Computed values

1. tetragonal PaMn2Si2C (No. 123): r2SCAN meta-GGA calculated band gap with spin-orbit coupling 0.00 eV
2. Sr2IrSbN (P4/mmm): r²SCAN+rVV10 calculated band gap with spin-orbit coupling 0.00 eV
3. monoclinic ordered Sr0.5Ca0.5Sb2 (No. 6): HSE06 hybrid DFT calculated band gap with spin-orbit coupling 0.00 eV
4. Ba2AuZn3Ga4 (P-4m2): r2SCAN meta-GGA calculated band gap with spin-orbit coupling 0.00 eV
5. tetragonal PtAsO4 (No. 109): HSE06 hybrid DFT calculated band gap with spin-orbit coupling 0.00 eV
6. hexagonal Ba4Au9In13 (No. 187): r2SCAN meta-GGA calculated band gap with spin-orbit coupling 0.00 eV
7. monoclinic Ho2OsGe2 (No. 12): r2SCAN meta-GGA (remark: 4f levels left out) calculated band gap with spin-orbit coupling 0.00 eV
8. tetragonal HfTiMoAl (No. 99): r2SCAN meta-GGA calculated band gap with spin-orbit coupling 0.00 eV